1. Ag (100) on a Na2PtO2 (011) substrate, lattice match 4: r2SCAN+rVV10 minimum interfacial distance 2.69 Å, interface dipole 2.11 eV
2. IrO2 (100) on a NdRhO3 (100) substrate: r2SCAN+rVV10 minimum interfacial distance 1.92 Å, interface dipole 1.59 eV
3. Au (111) on a KAgO (110) substrate, lattice match 2: r2SCAN+rVV10 minimum interfacial distance 2.95 Å, interface dipole 2.33 eV
4. Cmcm HfGe2(010) on Cmc21 Bi2GeO5(100): r2SCAN+rVV10 minimum interfacial distance 2.07 Å, interface dipole -1.35 eV